DFT results

| crystal | symmetry | case | method | remark | result |
|---|---|---|---|---|---|
| ZnInGaO4 | R3m | P on O's site, ordered model, (3 Ga + 1 Zn)-coordinated O site, charge -1, no free-carrier scattering, 1e20 defects/cm³ | HSE06 (partly with r²SCAN force constants) + T-matrix and Boltzmann transport | the same calculation in r2SCAN missed its lab check on dopants that give free carriers; the real, disordered material conducts heat much less well | average phonon-defect relaxation rate 1/τ at 0.5 THz, mass mismatch only 0.00024 ns⁻¹; average phonon-defect relaxation rate 1/τ at 1 THz, mass mismatch only 0.0038 ns⁻¹; average phonon-defect relaxation rate 1/τ at 1.5 THz, mass mismatch only 0.019 ns⁻¹; average phonon-defect relaxation rate 1/τ at 2 THz, mass mismatch only 0.053 ns⁻¹; average phonon-defect relaxation rate 1/τ at 3 THz, mass mismatch only 0.33 ns⁻¹; average phonon-defect relaxation rate 1/τ at 4 THz, mass mismatch only 0.95 ns⁻¹ |
| O vacancy close to the Si(001)/HfO2 interface | - | 0.3 Å into the amorphous HfO2 from interface 1, the upper (001) face of Si against HfO2, total charge 0, reaction: among the atoms of the O vacancy + H2, a step that breaks Si-H, Si-H and O-Hf and forms Si-H and Si-H | hybrid DFT (HSE06) | one path at one site in one model; not checked against measurements | reaction energy (negative = exothermic) 0.32 eV |
| one Bi atom on suspended single-layer 1T-ZrS2 with a closest-spaced pair of V_S, one per face | - | - | r²SCAN+rVV10 | not checked against measurements; may not be converged; the empty opening is metastable; leaving the opening costs more | through-plane migration barrier across the sheet from the landing site 2.00 eV |
| isolated neutral B–In atom pair | - | minimum-energy electronic state among those found | scalar-relativistic r²SCAN | - | energy difference ΔE between the second-lowest and lowest electronic configurations found at a separation of 1.8 Å 0.97 eV; energy difference ΔE between the second-lowest and lowest electronic configurations found at a separation of 2 Å 0.62 eV |
| Si(100)-(2×1), with one H on each dimer atom | - | S atom (in COS; bonded to C, and to Si of the surface) of reacted COS (inserted into a surface Si-Si bond), coverage 0.85 per nm² | r²SCAN ΔSCF on r²SCAN+rVV10 geometries | not checked against measurements; other products may be lower | S 2p3/2 XPS chemical shift referenced to the S atom bonded to C in the free COS molecule -3.91 eV; S 2p3/2 CLS in the initial-state approximation, relative to S bonded to C in isolated COS molecules -0.81 eV; electronic relaxation part of the sulfur 2p3/2 XPS shift, referenced to S attached to C in COS vapour -3.10 eV |
| monoclinic HfO2 | - | interstitial Cu, charge +2, spin 1/2, about Ci symmetry, nucleus: O with 1 Cu at 1.90 Å and 3 Hf at 2.14 to 2.20 Å, 1.9 Å from the atom with the most spin, mean of 2 alike | DD-PBE0 on HSE06 geometries | - | ¹⁷O hyperfine coupling (Axx + Ayy + Azz)/3 -31.7 MHz; electron–nuclear dipolar coupling constant T for ¹⁷O (A∥ = A_iso + 2T) -17.0 MHz; ¹⁷O quadrupolar coupling constant CQ -3.36 MHz; Voronoi spin population of the atom 0.093 electrons |
| Si-doped tetragonal Hf0.5Zr0.5O2 (P42/nmc) with 6.25% of the cation sites substituted | - | cell and ions relaxed to zero stress, single Hf15Zr15Si2O64 SQS cell | DFT (LDA) | the same calculation in r2SCAN+rVV10 missed its lab check; the tetragonal cell is distorted, and is tetragonal only on average | energy referenced to the polar Pca21 structure -28.9 meV per formula unit |
| gas-phase dissociative ionization e⁻ + AlH2(SiMe3) → AlH2 + SiMe3⁺ + 2 e⁻ | - | - | PBE0-D3(BJ)//ωB97X-D3(BJ) | not checked against measurements | 0 K thermochemical threshold energy 9.03 eV |